Simulation summary

Q: What does DFT-PBEsol give for Ti2GeC MAX phase (P63/mmc) (r2SCAN structure)?
A: The areal ballistic conductance for transport normal to the (0001) plane is 0.487 ×10¹⁵ S/m², the areal ballistic conductance for transport normal to the (10-10) plane is 0.589 ×10¹⁵ S/m², the areal ballistic conductance for transport normal to the (11-20) plane is 0.593 ×10¹⁵ S/m² and the areal ballistic conductance for transport normal to the (10-11) plane is 0.601 ×10¹⁵ S/m².